Simulation summary

r²SCAN gives Nb2V3Mn (P63/mmc) an electrons per atom (filled shells, Nb 4d) of 4.3, a band centre from the Fermi level (filled shells, Nb 4d) of -1.96 eV, an electrons per atom (filled shells, V 3d) of 3.9, a band centre from the Fermi level (filled shells, V 3d) of -1.71 eV, an electrons per atom (filled shells, Mn 3d) of 5.9 and a band centre from the Fermi level (filled shells, Mn 3d) of -2.07 eV.
r²SCAN gives AuMnZr₆ (I4/mmm) a site moments (Mn) of 3.59 μB.
r2SCAN+U+rVV10 predicts that InMnIBr₂ (P2₁/m) has a hole mass (along b) of 0.94 m_e, a hole mass (at 4° from a) of 1.1 m_e and a hole mass (at 4° from the normal to the ab plane) of 8.3 m_e.
r2SCAN+rVV10 shifted to the HSE06 gap gives Ba₂PH (P2₁/c) a refractive index at 589 nm (at 30° from a) of 3.00, a refractive index at 589 nm (along b) of 3.22 and a refractive index at 589 nm (at 44° from c) of 3.27.